| formula | space group | theory | result |
|---|---|---|---|
| zinc blende ZnPo | - | HSE06 | computed smallest direct gap 0.415 eV |
| Au<sub>4</sub>In<sub>3</sub>Sb<sub>3</sub> | P3m1, trigonal | PBEsol | volume 23.6 Å³/atom |